(110) MgF2 surface, ligand transfer F* + SiCl4 → Cl* + SiFCl3, which hands Cl to a top Mg atom (originally bonded to 5 F), A = 1.58 nm² per surface cell by r²SCAN+rVV10 (remark: this method missed its lab check on barriers) => activation energy from the adsorbed state 0.70 eV, transition-state energy relative to the separated reactants -0.03 eV, reverse barrier from the adsorbed products 0.39 eV
(101) surface of α-cristobalite SiO2 with 4.9 Q³ silanols per nm², reaction Mg-O-H* + SiMe3(NMe2) → Mg-O-SiMe3* + HNMe2 (next cycle's ligand exchange; following O-H* + MgCp2 → O-Mg(C5H5)* + CpH and then O-Mg(C5H5)* + H2O → O-Mg(OH)* + CpH; the grafted Mg is bonded to two O and one OH of the surface), lateral cell size 1.63 nm² by HSE06-D3(BJ)//r²SCAN+rVV10 (remark: r2SCAN+rVV10 missed its lab check on barriers; a higher saddle may lie on the way; the reference surface relaxed to a lower form; the saddle covers only part of the step; the starting fragment isn't quite the equation's) => activation energy from the adsorbed state 0.64 eV, transition-state energy relative to the separated reactants -0.42 eV